compound & symmetry & case & functional & remark & result \\
\hline
ZrO2 in the polar orthorhombic phase (space group Pca2_1, No. 29) with uncompensated V_O on 1.56% of O sites & - & (111) film, +2% biaxial strain, Zr32O63 supercell, uniform polarization reversal via the tetragonal phase & HSE06 on r2SCAN+rVV10 geometries & - & calculated band gap (at the transition state) 2.35 eV \\
ZnTe & - & titanium incorporated on the zinc sublattice, ground-state structure at each charge state q & DD-r2SCAN & not checked against measurements & lowest principal value of the elastic dipole (positive if it expands the crystal) (charge +1, Fermi level at the valence band top) 3.8 eV; middle principal value of the elastic dipole (positive if it expands the crystal) (charge +1, Fermi level at the valence band top) 3.8 eV; highest principal value of the elastic dipole (positive if it expands the crystal) (charge +1, Fermi level at the valence band top) 4.7 eV \\
ZrHfO4 & Pc & pair made of lanthanum incorporated on the zirconium sublattice and fluorine incorporated on the oxygen sublattice, polar orthorhombic phase, Hf and Zr in alternate (001) planes, charge +1, spin 1/2, on the O site with 2 Hf and 1 Zr at a mean 2.11 Å, about C1 symmetry, nucleus: Zr with 7 O at 2.02 to 2.29 Å, 2.12 Å from the atom with the most spin & r2SCAN on HSE06 geometries & a lower, rearranged state exists; the isotropic part lacks core polarization; in a test radical the isotropic part was over 25% off the all-electron value & axial ⁹¹Zr hyperfine coupling b (A∥ = a + 2b) -0.84 MHz \\
reaction N2H4* → 2 NH2* on Ru(0001) precovered with 1.3 chd per nm² & - & 1.59 nm² cell, chd: 1,3-cyclohexadiene & harmonic transition-state theory on RPBE//rev-vdW-DF2 & the search may have missed a lower arrangement of the layer; any barrier to entering the layer is left out & log10 of the reaction probability per collision from the gas (300 °C, if the layer doesn't block it) -3.2 \\
gas-phase protolysis WH2Cp2 + HBr → WH2CpBr + CpH & - & - & ωB97X-D3(BJ) & - & W-Br distance (new bond in the first product) 2.39 Å; W-Br Mayer bond order (new bond in the first product) 1.11; Hirshfeld charge on the W in the first product 0.25 e; H-C distance (new bond in the second product) 1.11 Å; H-C Mayer bond order (new bond in the second product) 0.92 \\
aminated monoclinic HfO2(001) slab with 3.8 NH2 and 3.8 OH per nm², both in bridge sites & - & surface N atom (bonded to 2 H, and to C of the adsorbate; 2.0 Å above the adsorbate-free surface's top heavy atom) beside reacted CO2 (turned into CH2NO2 (with NH2 from the slab, on Hf)), adsorbed at a surface density of 0.95 × 10¹⁴ per cm² & HSE06 ΔSCF on r2SCAN+rVV10 geometries & its lab check passed, but had no case like this; the surface is metastable, as it has a lower form; other products may be lower & core-level N 1s binding energy (from the vacuum level of the adsorbate-free surface, calibrated to one measured line) 405.14 eV \\
O interstitial near the SiO2/GaN(1-100) interface & - & 0.7 Å from interface 1 in the amorphous SiO2 layer, with 2 Ga and 1 Si nearest neighbors at charge +2 versus 1 Ga and 1 Si at charge -2 & hybrid DFT (HSE06) & one site in one model; the defect moves or rebonds away from this site; this method missed its lab check & isotropic N-14 hyperfine coupling of the atom with the most spin (charge state +2) 29.1 MHz \\
an O vacancy near the interface of amorphous ZrO2 on amorphous Al2O3 & - & 5.4 Å into the amorphous ZrO2 from interface 1, total charge 0, reaction: the O vacancy + H2 → 2 H on its cations & HISS & one path at one site in one model; the start was held apart, and is no minimum; the H2 is bound to the site; not checked against measurements & energy of the initial state relative to the neutral site alone and H2 in the gas 0.11 eV \\
gaseous SbHMe2 & - & name: hydridodimethylantimony & binary-encounter-Bethe (BEB) theory on G0W0 levels//ωB97X-D3(BJ) & not checked against measurements & electron energy at the peak of the ionization cross section 62 eV \\
BAs (F-43m) with Ge replacing 1.56% of the B atoms (5.7×10²⁰ cm⁻³) & - & neutral dopants in a periodic supercell, undoped r2SCAN lattice parameters, without SOC & TASK on r2SCAN geometries & the same calculation in HSE06 missed its lab check & Fermi level above the valence band edge 1.690 eV \\
amorphous In-Ga-Zn oxide (In:Ga:Zn = 1:4:1) & - & Zn atom (bonded to 4 O; 2.42 Å from the defect) at an O vacancy holding two H (charge +2; as one H on metal and a hydroxyl; the missing O was bonded to 2 Ga and 1 Zn; nearest metals Ga at 1.9 Å, Ga at 2.2 Å, Zn at 2.6 Å, Ga at 3.0 Å and Ga at 3.6 Å) & DFT (r2SCAN) & not checked against measurements; a learned potential made the glass; without the cell's charged background, about 0.2 eV higher per unit of positive charge; with the core hole its sign may differ & initial-state Zn 1s binding-energy shift (relative to its element's mean in the defect-free film) 0.66 eV; initial-state Zn 1s binding-energy shift (relative to the same atom without the defect) 0.65 eV \\
one-layer-thick 2D MoS2 & - & one impact of a neutral 25 eV F atom, normal incidence, aimed 0.1 Å from the highest Mo atom, path passing 1.77 Å from one top S and 1.80 Å from another, slab at 0 K, depth below the host's highest atom (negative above) & r2SCAN molecular dynamics & one trajectory, not a mean & gain in potential energy (at 25.1 fs) 12.05 eV; gain in potential energy (at 32.8 fs) 4.06 eV; gain in potential energy (at 39.5 fs) 6.99 eV; gain in potential energy (at 46.4 fs) 8.67 eV; gain in potential energy (at 60.6 fs) 10.58 eV; gain in potential energy (at 68 fs) 11.98 eV \\